First-principles data

Compound	Symmetry	System	Functional	Result
strontium lanthanum silicide (SrLaSi4)	I-4m2	-	DFT-r2SCAN	electronic density of states near the Fermi level (within about 0.2 eV) 0.295 states/eV per atom; direction-averaged ω_p 4.087 eV; ω_p (basal plane) 4.633 eV; Drude plasma energy ħω_p along the c axis 2.680 eV; direction-averaged ρλ 21.61 10⁻¹⁶ Ω m²; resistivity–mean free path product in the basal plane 18.03 10⁻¹⁶ Ω m²
magnesium germanide (MgGe5)	P-62m	-	DFT-HSE06	electronic density of states near the Fermi level (within about 0.2 eV) 0.407 states/eV per atom
MgCeCo2P2	P-3m1	-	DFT (LDA)	electronic density of states near the Fermi level (within about 0.2 eV) 1.342 states/eV per atom
Pd7Pb intermetallic	I4/mmm	-	LDA (VWN)	electronic density of states near the Fermi level (within about 0.2 eV) 1.300 states/eV per atom
C40 tantalum disilicide	-	-	optB88-vdW	electronic density of states near the Fermi level (within about 0.2 eV) 0.361 states/eV per atom
magnesium selenide (MgSe2)	R-3m	+3.6% equibiaxial strain in (0001)	DFT-PBEsol	electronic density of states near the Fermi level (within about 0.2 eV) 0.068 states/eV per atom; elastic strain energy 16.52 meV atom⁻¹; average of the two in-plane principal stresses (tension taken as positive) 2.837 GPa
ZrGeS3Te	P3m1	-	r2SCAN+rVV10	electronic density of states near the Fermi level (within about 0.2 eV) 0.184 states/eV per atom
Fe3Zn intermetallic	Pm-3m	-	DFT-PBEsol	electronic density of states near the Fermi level (within about 0.2 eV) 0.926 states/eV per atom; average v_F 2.888 10⁵ m/s; spin polarisation near the Fermi level 12.48 %; Hill shear modulus 57.45 GPa; polycrystalline Young's modulus (Hill) 151.8 GPa; elastic tensor component C11 160.1 GPa